Computed values

| Crystal | Space group | Case | Theory | Remark | Spin density integrated over the atom's Voronoi cell [electrons] |
|---|---|---|---|---|---|
| monoclinic hafnia | - | Si_Hf–Nb_Hf, charge -2, spin 1/2, about C1 symmetry, nucleus: Hf with 7 O at 2.04 to 2.23 Å, 5.21 Å from the atom with the most spin | r2SCAN on HSE06 geometries | may be spin-contaminated | -0.010 |
| 4H-silicon carbide | P6₃mc, No. 186 | P_Si–Be_Si, 4H polytype, charge 0, spin 1/2, on the hexagonal site of Si and the quasi-cubic site of Si, about C1 symmetry, nucleus: Si with 4 C at 1.86 to 1.90 Å, 1.86 Å from the atom with the most spin, the 2nd highest in isotropic coupling's size of 3 such | DD-PBE0 on HSE06 geometries | - | 0.007 |
| silicon (Si) | - | Mnᵢ–Au_Si, charge -1, spin 5/2, about C3v symmetry, nucleus: Si with 4 Si at 2.36 Å, 4.51 Å from the atom with the most spin, mean of 3 alike | DD-PBE0 on HSE06 geometries | sensitive to the k-mesh | 0.007 |